Calculations on a neutral Hg-on-Cd antisite defect (next to 2 S and 2 Te) in orthorhombic Cd2Hg2STe3 in Pmm2 (pure-element reservoirs, 32-atom supercell) with MACE-MPA-0 (machine-learned potential) yield an energy of formation of 0.76 eV. With r²SCAN, we obtain for TaNbW2 in Fm-3m a density of states within about 0.2 eV of the Fermi energy of 0.704 states/eV per atom and a mean Fermi speed of 6.953 10⁵ m/s. With r²SCAN, we obtain for Pt substituting for Ni in a sheet of NiS2 (1 in 8) an electron affinity of 4.46 eV. With HSEsol, we obtain for a neutral La self-interstitial in monoclinic La2Pt6Pd2P in Cm (33-atom supercell) a density of states within about 0.4 eV of the Fermi energy of 0.337 states/eV per atom.